{"formula": "hexagonal La2O3", "sg": "P-3m1", "case": "Cr on La's site, charge +1, spin 1, about C3v symmetry, nucleus: Cr with 4 O at 1.77 to 1.82 Å, part of the defect and with the most spin", "xc": "HSE06", "remark": "transition-metal guests' couplings missed their lab check; the orbital term is left out, and may be large", "⁵³Cr isotropic hyperfine parameter a [MHz]": 24.7, "anisotropic hyperfine constant b of ⁵³Cr (A∥ = a + 2b) [MHz]": -11.5}
{"formula": "Si2N2O", "sg": "Cmc21", "case": "Cr on Si's site, charge 0, spin 1, about C1 symmetry, nucleus: Cr with 1 O at 1.73 Å and 3 N at 1.82 to 1.84 Å, part of the defect and with the most spin", "xc": "HSE06", "remark": "transition-metal guests' couplings missed their lab check; the orbital term is left out, and may be large", "⁵³Cr isotropic hyperfine parameter a [MHz]": 21.0, "anisotropic hyperfine constant b of ⁵³Cr (A∥ = a + 2b) [MHz]": 6.60}
{"formula": "AlN", "case": "chromium replacing aluminum, charge -2, spin 5/2, about C3v symmetry, nucleus: Cr with 4 N at 2.13 to 2.15 Å, part of the defect and with the most spin", "xc": "HSE06", "remark": "transition-metal guests' couplings missed their lab check; the orbital term is left out, and may be large", "⁵³Cr isotropic hyperfine parameter a [MHz]": 19.6, "anisotropic hyperfine constant b of ⁵³Cr (A∥ = a + 2b) [MHz]": -0.13}